Crystal & Symmetry & Method & Average Ru-site bond length (6 nearest neighbors) [Å] \\
\hline
monoclinic RuTeSe & P2/m & r²SCAN & 2.564 \\
monoclinic HfRu3N4 & C2/m & r²SCAN & 2.183 \\